When (Mg, Zr)-codoped w-AlN with Mg on 12.5% and Zr on 12.5% of cation sites (stress-free, one Al$_{36}$Mg$_{6}$Zr$_{6}$N$_{48}$ SQS, homogeneous ferroelectric reversal along the path through the layered-hexagonal nonpolar reference) is calculated with HSE06 on r²SCAN+rVV10 geometries, the computed band gap (at the transition state) is 2.57 eV.

When P21/c ZrO$_{2}$ with 12.5% of the cations replaced by Ce (in-plane cell vectors of the polar phase's (001) plane scaled by -2% biaxial strain, own orientation of lowest energy, one special quasi-random Zr$_{28}$Ce$_{4}$O$_{64}$ cell) is calculated with HSE06 on r²SCAN+rVV10 geometries (remark: not checked against measurements; the monoclinic phase is strongly distorted), the computed band gap (counting any defect levels) is 4.15 eV.

We ran r2SCAN meta-GGA on zinc blende Al0.75Sc0.25N with Y on 8.33% of the cation sites (stress-free, one quasi-random Al32Sc12Y4N48 cell) (remark: the same calculation in HSE06 missed its lab check) and found that its computed band gap (counting any defect levels) is 3.08 eV.

When vacancy-compensated Yb-doped Pca2₁ Hf$_{0.5}$Zr$_{0.5}$O$_{2}$, Yb on 6.25% of cation sites and vacancies on 1.56% of O sites (cell relaxed to zero stress, single Hf$_{15}$Zr$_{15}$Yb$_{2}$O$_{63}$ SQS, all units switched together through Pbcm, oxygen penetrating the cation planes) is calculated with HSE06 on r²SCAN+rVV10 geometries (remark: 4f levels left out), the computed band gap (at the transition state) is 4.77 eV.

We ran HSE06 on r²SCAN+rVV10 geometries on rocksalt-structured AlN with 25% of its cation sites taken by Mg and 25% by Hf (fully relaxed Al$_{24}$Mg$_{12}$Hf$_{12}$N$_{48}$ supercell, one special quasi-random structure) (remark: this method missed its lab check) and found that its computed band gap (counting any defect levels) is 2.60 eV.

We ran HSE06 on r²SCAN+rVV10 geometries on anatase TiO$_{2}$ with 4 Ti replaced by Hf in a supercell of 8 formula units (one special quasirandom structure, stress-free, space group P21) (remark: not checked against measurements) and found that its computed band gap is 3.85 eV.

We ran HSE06 hybrid DFT on Si-doped polar orthorhombic (Pca2_1) HfO$_{2}$ with Si on 6.25% of the cation sites and uncompensated vacancies on 3.12% of the O sites (fully relaxed Hf$_{30}$Si$_{2}$O$_{62}$ supercell, one special quasi-random structure) (remark: not checked against measurements) and found that its computed band gap (counting any defect levels) is 2.35 eV.

We ran HSE06 hybrid DFT on wz-GaN with a cation-site La concentration of 8.33% (fully relaxed Ga$_{44}$La$_{4}$N$_{48}$ supercell, one special quasi-random structure) (remark: this method missed its lab check) and found that its computed band gap (counting any defect levels) is 2.77 eV.

When wz-GaN with a cation-site Lu concentration of 16.7% ((0001) film, +2% biaxial strain, one Ga$_{40}$Lu$_{8}$N$_{48}$ SQS, lowest-barrier unconstrained switching path found, 48 f.u.) is calculated with HSE06 on r²SCAN+rVV10 geometries, the computed band gap (at the transition state) is 2.73 eV.

We ran HSE06 hybrid DFT on wurtzite AlN:O with 12.5% anion-site substitution and 4.17% of cation sites vacant for charge compensation (no applied stress or strain, modeled with an Al$_{46}$N$_{42}$O$_{6}$ cell) (remark: this method missed its lab check) and found that its computed band gap (counting any defect levels) is 4.54 eV.

We ran HSE06 on r²SCAN+rVV10 geometries on tetragonal P42/nmc Hf$_{0.5}$Zr$_{0.5}$O$_{2}$ with Sn substituting 6.25% of the cations (in-plane cell vectors of the polar phase's (111) plane scaled by 0% biaxial strain, own orientation of lowest energy, one special quasi-random Hf$_{15}$Zr$_{15}$Sn$_{2}$O$_{64}$ cell) (remark: not checked against measurements) and found that its computed band gap (counting any defect levels) is 5.79 eV.

We ran DFT (PBEsol) on (Mg, Si)-codoped w-Al$_{0.67}$Sc$_{0.33}$N with Mg on 4.17% and Si on 4.17% of cation sites (fully relaxed Al$_{28}$Sc$_{16}$Si$_{2}$Mg$_{2}$N$_{48}$ supercell, one special quasi-random structure) (remark: the same calculation in HSE06 missed its lab check) and found that its computed band gap (counting any defect levels) is 3.03 eV.